Simulation summary

| crystal | space group | method | result |
|---|---|---|---|
| LiCuO2 | C2/m | DFT (r2SCAN) | mean onsite force constant of the lithium atoms 44 N/m; mean onsite force constant of the copper atoms 438 N/m; mean onsite force constant of the oxygen atoms 220 N/m |
| Y4N2Se2S | C2/m | DFT (r2SCAN) | mean onsite force constant of the yttrium atoms 181 N/m; mean onsite force constant of the nitrogen atoms 197 N/m; mean onsite force constant of the selenium atoms 95 N/m; mean onsite force constant of the sulfur atoms 114 N/m |
| CaMg6VO8 | P4/mmm | r2SCAN+U | mean onsite force constant of the calcium atoms 296 N/m; mean onsite force constant of the magnesium atoms 161 N/m; mean onsite force constant of the vanadium atoms 241 N/m; mean onsite force constant of the oxygen atoms 183 N/m |
| trigonal YInTeO6 | P-31c | DFT (r2SCAN) | mean onsite force constant of the yttrium atoms 181 N/m; mean onsite force constant of the indium atoms 298 N/m; mean onsite force constant of the tellurium atoms 747 N/m; mean onsite force constant of the oxygen atoms 221 N/m |
| hexagonal Ca5Sb3 | P63/mcm | r2SCAN+rVV10 | mean onsite force constant of the calcium atoms 62 N/m; mean onsite force constant of the antimony atoms 82 N/m |
| ZnV2O4 | I41/a | r2SCAN+U | mean onsite force constant of the zinc atoms 166 N/m; mean onsite force constant of the vanadium atoms 310 N/m; mean onsite force constant of the oxygen atoms 221 N/m |
| rhombohedral Sr2ZnPtO6 | R-3 | DFT (r2SCAN) | mean onsite force constant of the strontium atoms 89 N/m; mean onsite force constant of the zinc atoms 126 N/m; mean onsite force constant of the platinum atoms 692 N/m; mean onsite force constant of the oxygen atoms 156 N/m |
| rhombohedral MgGe(BO3)2 | R-3 | DFT (r2SCAN) | mean onsite force constant of the magnesium atoms 144 N/m; mean onsite force constant of the germanium atoms 439 N/m; mean onsite force constant of the boron atoms 635 N/m; mean onsite force constant of the oxygen atoms 375 N/m |
| TbInO3 | P63cm | DFT (r2SCAN) | mean onsite force constant of the terbium atoms 218 N/m; mean onsite force constant of the indium atoms 296 N/m; mean onsite force constant of the oxygen atoms 178 N/m |
| orthorhombic Sr2SnS3F2 | Pnma | DFT (r2SCAN) | mean onsite force constant of the strontium atoms 89 N/m; mean onsite force constant of the tin atoms 239 N/m; mean onsite force constant of the sulfur atoms 118 N/m; mean onsite force constant of the fluorine atoms 67 N/m |
| Pb2O3 | R-3 | r2SCAN+rVV10 | mean onsite force constant of the lead atoms 220 N/m; mean onsite force constant of the oxygen atoms 134 N/m |
| AgSO4·H2O | P-1 | r2SCAN+rVV10 | mean onsite force constant of the silver atoms 185 N/m; mean onsite force constant of the hydrogen atoms 248 N/m; mean onsite force constant of the sulfur atoms 1113 N/m; mean onsite force constant of the oxygen atoms 386 N/m |